Simulation summary

Crystal & System & Method & Remark & Change in the vacuum energy level from the adsorbate-free to the adsorbate-covered surface [eV] \\
\hline
Si(100)-(2×1), with one H on each dimer atom & adsorbed product of the step Si-H* + SiH3(NiPr2) → Si-SiH3* + HNiPr2, coverage 0.85 per nm² & r2SCAN on r2SCAN+rVV10 geometries & the product may have lower forms & 0.01 \\
CH$_{3}$-functionalized a-SiO$_{2}$ with 4.1 Si-CH$_{3}$ sites per nm² & intact adsorbed TaCl5, 0.69 nm⁻² coverage & r2SCAN on r2SCAN+rVV10 geometries & one small patch, and a learned potential made the glass & 0.53 \\
clean (0001) face of Al$_{2}$O$_{3}$ in the alpha phase & intact adsorbed MgCp2, 0.73 nm⁻² coverage & r2SCAN on r2SCAN+rVV10 geometries & partly dissociated, with a bond stretched by over 18% & 0.36 \\
NH$_{2}$- and NH-covered beta-phase Si$_{3}$N$_{4}$(0001) (6.0 and 6.0 per nm², respectively) & adsorbed product of the step N-H* + AlCl3 → N-AlCl2* + HCl, 0.67 nm⁻² coverage & r2SCAN on r2SCAN+rVV10 geometries & the product may have lower forms & 0.90 \\
bare monoclinic ZrO2(-111) & reacted ClF3 (split into ClF (on O and Zr) and 2 × F (on Zr)), coverage 0.75 per nm² & r2SCAN on r2SCAN+rVV10 geometries & other products may be lower & -0.06 \\
($\bar{1}$11)-oriented monoclinic HfO$_{2}$ after surface hydroxylation (2.3 × 10¹⁴ terminal and 2.3 × 10¹⁴ bridging OH groups/cm²) & adsorbed product of the step (O)2Hf(C5H5)(NMe2)* + H2O → (O)2Hf(C5H5)(OH)* + HNMe2 (earlier: HfCp(NMe2)3 binds at O-H and loses NMe2 as HNMe2, then the grafted group loses NMe2 as HNMe2 to another O-H), 0.76 nm⁻² coverage & r2SCAN on r2SCAN+rVV10 geometries & the product may have lower forms & -0.24 \\
AlN(10$\bar{1}$0) with one NH$_{2}$ on each surface Al atom and one H on each surface N atom & intact adsorbed HfCl4, 1.08 nm⁻² coverage & r2SCAN on r2SCAN+rVV10 geometries & - & 2.24 \\